{"compound": "amorphous SiO2 with 4.1 OH/nm²", "system": "reaction Ru(acac)2(CO)2 → Ru(acac)2(CO)* + CO (Ru(acac)2(CO)2 = bis(acetylacetonato)dicarbonylruthenium) at a full inhibitor layer of (dimethylamino)trimethylsilane (bound by SiMe3(NMe2) + H* → SiC3H9* + C2H7N; 2.8 per nm²), 1.45 nm² slab cell, gas phase at 10 Pa", "method": "transition-state theory on optB88-vdW//r2SCAN+rVV10", "remark": "not checked against measurements; a higher saddle may lie on the way; from a constrained structure, not a true saddle; one patch of a glass that a learned potential made; the slab has a lower form; with estimated vibrations", "Arrhenius activation energy of the reaction from the adsorbed state (250 °C) [eV]": 3.15, "log10 of the rate constant of the reaction from the adsorbed state in s⁻¹ (250 °C)": -19.3, "log10 of the reverse rate constant in s⁻¹ (250 °C)": 9.4, "log10 of the reaction probability per collision (250 °C)": -27.9}